Calculated properties

Within PET-OMAD-S (machine-learned potential), Y4N2Br3Cl3 [Cm] is found to have a formation energy of -2.13 eV per atom.

Within HSE06, Cu4Hg2SiGeS8 [Pm] (-0.5% strain applied along the [100] axis) is found to have a theoretical smallest direct gap of 1.473 eV, an energy relative to the unstrained cell of 0.180 meV/atom and a uniaxial stress, positive in tension of -0.585 GPa.